rhombohedral YOF [R$\bar{3}$m], Si-on-F substitution (Si$_{F}$)
functional: DD-RSH-CAM
remark: this charge state isn't settled
distance of the Si atom from the lattice site, charge -1: 2.01 angstrom
distance of the Si atom from the lattice site, charge -2: 0.76 angstrom
distance of the Si atom from the lattice site, charge -3: 0.76 angstrom